Calculated properties

NH2/NH-terminated amorphous Si3N4 (4.3 NH2/nm², 4.3 NH/nm²), reaction [C4H7O2]* + Ru(EtCp)2 → EtCp* + [C4H7O2]Ru(EtCp) (Ru(EtCp)2 = bis(ethylcyclopentadienyl)ruthenium) at a full inhibitor layer of butanoic acid (bound by nPrCOOH + NH2* → C4H7O2* + NH3; 4.3 per nm²), lateral cell area 1.16 nm², under 10 Pa of gas | transition-state theory on rev-vdW-DF2//r²SCAN+rVV10 (remark: not checked against measurements; from a constrained structure, not a true saddle; its edge-sharing tetrahedra may be unusually reactive; one patch of a glass that a learned potential made; the final products' energy is unknown; the slab has a lower form; with estimated vibrations) | base-10 logarithm of the per-site net rate in s⁻¹ at 150 °C, assuming no competing reactions: -92.3 | base-10 logarithm of the per-site net rate in s⁻¹ at 250 °C, assuming no competing reactions: -74.9 | base-10 logarithm of the per-site net rate in s⁻¹ at 350 °C, assuming no competing reactions: -63.1
Ga-Ta co-doped m-ZrO2 (P21/c), 12.5 cat% Ga and 12.5 cat% Ta, zero pressure, one Zr24Ga4Ta4O64 SQS | r²SCAN+rVV10 | effective coordination number of Ga: 5.3 | average bond distance of Ga to its bonded neighbors: 1.991 Å | effective coordination number of Zr: 6.5 | average bond distance of Zr to its bonded neighbors: 2.130 Å | effective coordination number of Ta: 6.4 | average bond distance of Ta to its bonded neighbors: 2.030 Å
amorphous organosilicate dielectric (SiCOH) containing one -CH3 group per silicon atom (simulated as Si22C22O33H66), one Xe atom | PBE0-D3(BJ) on r²SCAN+rVV10 geometries (remark: not checked against measurements; the glass is a bond-switching model; in some cells what the saddle joins is unconfirmed, or the barrier is only a lower bound for its path, or one of the path's saddles is unconfirmed, so the barrier may be too low, or a lower path may be missing, or the top is approximate, as no saddle converged) | median permeation activation energy EP (5 cells, maximum along the most favorable pathway through the glass, measured from the free gas): 0.43 eV | energy barrier for diffusion along the easiest path through the glass (highest point minus lowest-energy site, median of 5 supercells): 0.59 eV
S-substitutional Ti in freestanding ML 2H-WS2 | r²SCAN+rVV10 (remark: not checked against measurements) | formation energy when neutral (from hcp Ti and α-S): 3.14 eV
abstraction reaction Al(CH3)2Cl + SiCl3 → Al(CH3)2 + SiCl4 in the gas phase | ωB97X-D3(BJ) | first reactant's reacting Al–Cl bond length: 2.11 Å | MBO of the reacting Al–Cl bond in reactant 1: 1.14 | Hirshfeld partial charge on the Al atom of the first reactant: 0.58 e
CoSi (space group P213), free-standing 0.66 nm thick (100) film, 12 atomic layers, both faces Co/Si-terminated and cut 0.87 Å above the next Co/Si layer, 300 K, current along the more conductive in-plane <100> axis | PBEsol on rescaled r²SCAN geometries (remark: not checked against measurements; functionals differ widely on its moments) | ballistic conductance per unit width G/W: 3.44 G₀/nm | ballistic conductance per unit cross-sectional area: 0.405 ×10¹⁵ S/m² | ballistic conductance per unit area relative to bulk: 5.35 | CRTA conductivity divided by the bulk value at identical τ: 4.71 | majority-spin ballistic conductance fraction G_maj/(G_maj + G_min): 47 %
4H-SiC (space group P63mc), Mg on Si's site next to a vacancy of C, 4H polytype, charge -1, spin 1/2, on the hexagonal site of C and the quasi-cubic site of Si, about Cs symmetry, nucleus: Si with 4 C at 1.88 to 1.89 Å, 3.03 Å from the atom with the most spin, mean of 2 alike | r²SCAN on HSE06 geometries (remark: the isotropic part lacks core polarization) | isotropic hyperfine interaction with the ²⁹Si nucleus: -23.7 MHz | ²⁹Si anisotropic hyperfine parameter b (with A∥ = a + 2b): -2.02 MHz
first intermediate in the aqueous cleavage of the Si-N bond of SiF-NH at a corner of the cage Si4(NH)6, whose other corners bear H (a cluster model of silicon nitride) by OH⁻, 3 further explicit waters, etchant at 1 mol/L, associative path; at this point: adduct | ωB97M-V/SMD//B3LYP-D4 | WBI(Si–N_leaving): 0.66 | central Si atomic charge (IAO): 1.76 e | IAO partial charge of the leaving nitrogen atom: -1.16 e | bond order (Wiberg) of the new Si–O linkage: 0.72
O-terminated TiN(111) with 1 ML O on the sites of the next N layer and H on 1/3 of the O atoms, reaction Mo(cht)(CO)3 → Mo(cht)(CO)2* + CO (Mo(cht)(CO)3 = tricarbonyl(cycloheptatriene)molybdenum), A = 0.93 nm² per cell | r²SCAN+rVV10 (remark: this method missed its lab check on barriers; a higher saddle may lie on the way) | activation energy from the adsorbed state: 1.63 eV | apparent activation energy relative to the separated reactants: 0.64 eV
surface-hydroxylated m-HfO2(-111) (2.3 OH_t and 2.3 OH_br per nm²), reacted acetylacetone (enol) (split into C5H7O2 (on Hf) and H (on O)), surface coverage 0.76 nm⁻² | r²SCAN on r²SCAN+rVV10 geometries (remark: other products may be lower) | adsorption-induced vacuum level shift ΔE_vac (relative to the surface without adsorbate): -0.74 eV
clean (110) facet of W, reaction [C5H7O2]* + HfCp(NMe2)3 → NMe2* + [C5H7O2]Hf(C5H5)(NMe2)2* (HfCp(NMe2)3 = (cyclopentadienyl)tris(dimethylamido)hafnium) at a full inhibitor layer of acetylacetone (enol) (bound by Hacac → C5H7O2* + ½ H2; 2.7 per nm²), lateral cell area 1.48 nm², under 10 Pa of gas | transition-state theory on optB88-vdW//r²SCAN+rVV10 (remark: not checked against measurements; from a constrained structure, not a true saddle; the final products' energy is unknown; with estimated vibrations) | base-10 logarithm of the per-site net rate in s⁻¹ at 150 °C, assuming no competing reactions: -50.4 | base-10 logarithm of the per-site net rate in s⁻¹ at 250 °C, assuming no competing reactions: -42.2 | base-10 logarithm of the per-site net rate in s⁻¹ at 350 °C, assuming no competing reactions: -36.5
hydroxylated α-cristobalite SiO2(101) (single silanols, 4.9 OH/nm²), Cl atom (in Cl3GeH2HfO3; bonded to Hf; accepting an H bond from O; one of 3 alike) of the adsorbed product of the step Ge-O-H* + HfCl4 → Ge-O-HfCl3* + HCl (earlier: GeCl4 binds at O-H and loses Cl as HCl, then H2O replaces the grafted group's Cl with OH, releasing HCl (three times)), surface coverage 0.61 nm⁻² | r²SCAN ΔSCF on r²SCAN+rVV10 geometries (remark: its lab check passed, but had no case like this; the product may have lower forms) | Cl 2p3/2 core ionization energy (relative to the vacuum level of the surface with no adsorbate, calibrated using one experimental peak): 204.56 eV